Task: estimate the HSE06 result for ordered GeBr1.5Cl0.5 in C2/m, #12.
Answer: calculated band gap 2.96 eV

Task: estimate the r2SCAN result for CePtAl2 in Cmcm.
Answer: bulk modulus 83 GPa